Formula & Space group & System & Method & Remark & Net magnetic moment [μB per atom] \\
\hline
IrCo & - & (010)-oriented film, about 8 Å thick ({0001} on the underlying hexagonal axes), with Ni for the outermost Co & DFT (PBEsol) & - & 0.44 \\
(11-20) CrAlF6 surface & No. 148 & 12.4 Å film & HSE06 hybrid DFT & - & 0.38 \\
(110) Cs2Ni3S4 surface & No. 69 & 10.1 Å film & GAM & - & 0.11 \\
CaNi2O5 & No. 59 & - & HSE06 hybrid DFT & - & 0.25 \\
(10-10) Rh7Co2 surface & No. 162 & 7.9 Å film & r²SCAN+rVV10 & not the ground state & 0.89 \\
TiVO4 & No. 20 & - & r2SCAN meta-GGA & - & 0.17 \\
(010) Fe2Pt3 surface & No. 43 & 12.9 Å film & r2SCAN meta-GGA & doubtful: the cells may differ in a second way, such as a distortion that only some of them made, so their differences needn't come from the stated change & 1.52 \\
(100) VAlO3 surface & No. 11 & 4.9 Å film & HSE06 hybrid DFT & not the ground state & 0.40 \\
(110) β-Co2As2O7 surface & - & 9.9 Å film & HISS & - & 0.55 \\
(10-10) CrIr5 surface & No. 189 & 4.1 Å film & HSE06 hybrid DFT & - & 0.59 \\
(100) Cs2NiCl5 surface & No. 107 & 7.2 Å film & r2SCAN meta-GGA & - & 0.12 \\
(010) CoTiRhSe4 surface & No. 8 & 7.0 Å film & r2SCAN meta-GGA & - & 0.29 \\
LaUW2B8 & No. 38 & - & PBEsol+SOC & - & 0.03 \\
(110) PuRu surface & No. 221 & 9.4 Å film & r2SCAN meta-GGA & doubtful & 2.13 \\
(001) YFeF6 surface & No. 225 & 12.3 Å film & DFT-LDA & - & 0.62 \\
FeCuSb2Te2 & No. 26 & - & LDA+SOC & not the ground state & 0.39 \\
(100) Hf2TiCrN4 surface & No. 119 & 6.6 Å film & HSE06 hybrid DFT & - & 0.46 \\
MnNi4Si6 & I-42m & - & DFT-LDA & - & 0.31 \\
WMo2Co2 & I4mm & - & HSE06 hybrid DFT & - & 0.47 \\
(110) CoPt2Ni surface & No. 25 & 6.5 Å film & r²SCAN+rVV10 & - & 0.97 \\
(10-10) PdNiCu2 surface & No. 166 & 5.2 Å film & r2SCAN meta-GGA & - & 0.17 \\
(100) Pu2Ni2Sn surface & No. 127 & 10.5 Å film & HSE06 hybrid DFT & not the ground state & 2.08 \\
Fe3Ga & - & (10-10) film, about 13 Å thick, with Ni for the outermost Fe & HSEsol & - & 1.89 \\
FeRh2Ge & - & (100)-oriented film, about 8 Å thick (on the ordered crystal's own axes) & DFT (PBEsol) & - & 0.93 \\
Cr3Co & - & (001) film, about 8 Å thick ({110} on the underlying cubic axes) & DFT (PBEsol) & doubtful & 0.47 \\
WTi2O6 & - & (10-10) film, about 13 Å thick (on the ordered crystal's own axes) & MS0 & - & 0.10 \\
NbCrS5 & No. 11 & - & HSE06 hybrid DFT & - & 0.41 \\
ZrNbNi2Ge4 & P4mm & - & HSE06 hybrid DFT & - & 0.18 \\
Co3Pt2Al & - & (110)-oriented film, about 8 Å thick ({110} on the underlying tetragonal axes), with Cu for the outermost Al & SOGGA & - & 0.92 \\
(110) CrNi5 surface & No. 123 & 6.9 Å film & optB86b-vdW & doubtful & 0.43 \\
(110) CuMoO4 surface & No. 63 & 9.6 Å film & MGGAC & - & 0.17 \\
GdPd2Si3 & No. 191 & - & r2SCAN meta-GGA & - & 1.17 \\